MgTiO3 (R-3c)
functional: HSE06 hybrid DFT
absorption edge at α = 10 μm⁻¹: 4.411 eV
reflectivity at 589 nm: 13.70 %
optical constant n at 589 nm: 2.175
k (589 nm): 0.000
optical constant n at 193 nm: 2.120
k (193 nm): 1.501
expt.: MgTiO3 (geikielite (hexagonal), R-3): refractive index = 2.19 (mean index)

tetragonal O3SnSr (I4/mcm, no. 140), -3.6% uniaxial strain along [110]
functional: rMS-RPBEl
absorption edge at α = 10 μm⁻¹: 3.951 eV
reflectivity at 589 nm: 12.27 %
optical constant n at 589 nm: 2.078
k (589 nm): 0.000
optical constant n at 193 nm: 2.421
k (193 nm): 0.407